Calculated properties

formula, space group, theory, bulk modulus B [GPa]
Sb6MoO12, "R-3, No. 148", DFT (r2SCAN), 23
Ti6C3N2, "C2/m, No. 12", SevenNet-l3i5 (machine-learned potential), 220